{"formula": "AtCl3", "sg": "Cmc21, #36", "case": "+1.8% shear, axes [100] and [001]", "xc": "rVV10", "remark": "doubtful: it relaxed to a cell whose proportions differ from the given one's by over 8%", "energy relative to the unstrained structure [meV per atom]": 0.139, "σ_shear [GPa]": 0.084}
{"formula": "ordered AlP0.75Sb0.25", "sg": "R3m, #160", "case": "uniaxial [0001] strain of +2.4%", "xc": "PET-MAD-S 1.6 (machine-learned potential)", "energy relative to the unstrained structure [meV per atom]": 4.970, "uniaxial tensile stress (negative in compression) [GPa]": 3.011}
{"formula": "Zn2Ga3AlO8", "sg": "R-3m, #166", "case": "-3% biaxial strain parallel to (0001)", "xc": "GGA-PBEsol", "remark": "doubtful: two programs disagree under PBEsol", "energy relative to the unstrained structure [meV per atom]": 23.73}
{"formula": "GaBP2", "sg": "P3m1, #156", "case": "-3% biaxial strain parallel to (0001)", "xc": "r²SCAN", "energy relative to the unstrained structure [meV per atom]": 25.22, "average in-plane stress (tensile positive) [GPa]": -9.010}
{"formula": "AgCuSc2Se4", "sg": "I-42m, #121", "case": "uniaxial [001] strain of -0.75%", "xc": "r²SCAN", "energy relative to the unstrained structure [meV per atom]": 0.099, "uniaxial tensile stress (negative in compression) [GPa]": -0.163}
{"formula": "magnesium metastannate (MgSnO3)", "sg": "P21/m, #11", "case": "uniaxial [010] strain of -0.8%", "xc": "rigid-ion Morse (force field)", "energy relative to the unstrained structure [meV per atom]": 0.562, "uniaxial tensile stress (negative in compression) [GPa]": -1.730}
{"formula": "Hf2VMo2", "sg": "R-3m, #166", "case": "+3.6% strain along the [11-20] axis, no transverse cell relaxation", "xc": "PET-OMAD-S (machine-learned potential)", "energy relative to the unstrained structure [meV per atom]": 12.22, "uniaxial tensile stress (negative in compression) [GPa]": 6.383}
{"formula": "wurtz-stannite Ag2CdSiS4", "case": "+0.8% biaxial strain parallel to (010)", "xc": "r²SCAN", "energy relative to the unstrained structure [meV per atom]": 0.648, "average in-plane stress (tensile positive) [GPa]": 0.583}
{"formula": "CuHg2GaTe3S", "sg": "Cm, #8", "case": "+2.4% biaxial strain parallel to (001)", "xc": "r²SCAN", "energy relative to the unstrained structure [meV per atom]": 5.102, "average in-plane stress (tensile positive) [GPa]": 1.153}
{"formula": "Hf4PtPd", "sg": "P4/mmm, #123", "case": "uniaxial [001] strain of +2.4%", "xc": "rev-vdW-DF2", "remark": "doubtful", "energy relative to the unstrained structure [meV per atom]": 2.888}
{"formula": "Be3Zn2SeTe4", "sg": "R3m, #160", "case": "-2.25% strain along the [11-20] axis, no transverse cell relaxation", "xc": "SG4", "energy relative to the unstrained structure [meV per atom]": 4.215, "uniaxial tensile stress (negative in compression) [GPa]": -2.564}
{"formula": "CdHgZn2S4", "sg": "Cm, #8", "case": "uniaxial [010] strain of -0.75%", "xc": "Stillinger-Weber (force field)", "energy relative to the unstrained structure [meV per atom]": 0.393, "uniaxial tensile stress (negative in compression) [GPa]": -0.734}
{"formula": "ordered GaP0.5As0.5", "sg": "P3m1, #156", "case": "biaxially strained by +1% in the (0001) plane, cell otherwise fixed", "xc": "SevenNet-0 (machine-learned potential)", "energy relative to the unstrained structure [meV per atom]": 2.086, "average in-plane stress (tensile positive) [GPa]": 1.477}
{"formula": "Ag2Al2Se3Te", "sg": "C2, #5", "case": "-3% biaxial strain parallel to (001)", "xc": "r²SCAN", "energy relative to the unstrained structure [meV per atom]": 9.796, "average in-plane stress (tensile positive) [GPa]": -2.012}
{"formula": "face-centered cubic gold", "case": "+1.5% strain along the [111] axis, no transverse cell relaxation", "xc": "EAM (force field)", "energy relative to the unstrained structure [meV per atom]": 2.600, "uniaxial tensile stress (negative in compression) [GPa]": 3.209}
{"formula": "mercury(II) molybdate (HgMoO4)", "sg": "C2/c, #15", "case": "+2.4% biaxial strain parallel to (100)", "xc": "r2SCAN+SOC", "energy relative to the unstrained structure [meV per atom]": 3.947, "average in-plane stress (tensile positive) [GPa]": 1.830}